First-principles data

Task: estimate the HSE06-D3(BJ)//r2SCAN+rVV10 result for the etch step (*Si)2(*SiCl)Si• + PF5(g) → (*Si)2(*SiCl)SiF + PF4(g) (the dangling bond taking F from PF5) on (2×1) Si(100) with one chlorine atom chemisorbed on each atom of the surface dimers (A$_{cell}$ = 1.18 nm²) (remark: its k-points omit Γ, so the gap may be too wide).
Answer: lowest unoccupied level of the slab (after the step, with any gaseous product gone, relative to vacuum) -4.66 eV

Q: What does HSE06-D3(BJ)//r2SCAN+rVV10 give for the reaction N-H* + In(NMe2)3 → N-In(NMe2)2* + HNMe2 (first ligand exchange) on β-Si$_{3}$N$_{4}$(0001) slab with 6.0 NH$_{2}$ and 6.0 NH surface sites per nm² (A$_{cell}$ = 1.50 nm²)?
A: The lowest unoccupied level of the slab (after the step, with any gaseous product gone, relative to vacuum) is -1.02 eV.

Q: What does HSE06-D3(BJ)//r2SCAN+rVV10 give for the etch step (*Ge)SiI3 + H2O(g) → *GeH + SiI3(OH)(g) (H2O breaking the last Si-Ge back bond) on Ge(111) surface with each topmost Ge atom bonded to one H atom (A$_{cell}$ = 1.25 nm²) (remark: its k-points omit Γ, so the gap may be too wide)?
A: The lowest unoccupied level of the slab (after the step, with any gaseous product gone, relative to vacuum) is -3.05 eV.

Task: estimate the HSE06-D3(BJ)//r2SCAN+rVV10 result for the etch step (*O)2SiCl2 + HCl(g) + H2O(g) → (*O)SiCl3 + *OH + H2O(g) (HCl breaking the Si-O back bond, with H2O as the proton's relay; once the site has reacted with 1 HCl) on α-cristobalite SiO2(101) with 4.9 Cl per nm² (1.63 nm² cell).
Answer: lowest unoccupied level of the slab (after the step, with any gaseous product gone, relative to vacuum) -1.52 eV

Q: What does HSE06-D3(BJ)//r2SCAN+rVV10 give for the etch step *Zn + *OH + HF(g) → *Zn-F + H2O(g) (HF turning OH into H2O) on hydroxylated wurtzite ZnO(10-10), with 3.0 terminal OH, 3.0 bridging OH and 3.0 H2O per nm² (1.34 nm² cell)?
A: The lowest unoccupied level of the slab (after the step, with any gaseous product gone, relative to vacuum) is -3.97 eV.